We ran EAM (force field) on Ti3TaCo8 (R3m) and found that its shear modulus (VRH average) is 68.90 GPa, its VRH-averaged elastic modulus E is 182.0 GPa, its second-order elastic constant C11 is 268.7 GPa, its second-order elastic constant C12 is 124.4 GPa, its second-order elastic constant C13 is 115.4 GPa and its second-order elastic constant C33 is 277.7 GPa.

When Hf3ZrSe8 (P-42m) is calculated with SevenNet-0+D3(BJ) (machine-learned potential), the shear modulus (VRH average) is 12.34 GPa, the VRH-averaged elastic modulus E is 35.63 GPa, the second-order elastic constant C11 is 148.9 GPa, the second-order elastic constant C12 is 91.70 GPa, the second-order elastic constant C13 is 80.38 GPa and the second-order elastic constant C33 is 148.4 GPa.

When IrPtPd2Si4 (Pm) is calculated with PET-OMat-S (machine-learned potential), the shear modulus (VRH average) is 72.29 GPa, the VRH-averaged elastic modulus E is 189.4 GPa, the ν (Hill average) is 0.310, the longitudinal sound velocity v_l (polycrystalline) is 5.159 km s⁻¹, the transverse wave speed c_T in a polycrystalline solid is 2.708 km s⁻¹ and the Debye temperature derived from elastic moduli is 365.6 K.

When MgZnGeO4 (I2_12_12_1) is calculated with rigid-ion Morse (force field), the shear modulus (VRH average) is 35.28 GPa, the VRH-averaged elastic modulus E is 96.07 GPa, the ν (Hill average) is 0.361, the longitudinal sound velocity v_l (polycrystalline) is 6.075 km s⁻¹, the transverse wave speed c_T in a polycrystalline solid is 2.831 km s⁻¹ and the Debye temperature derived from elastic moduli is 412.3 K.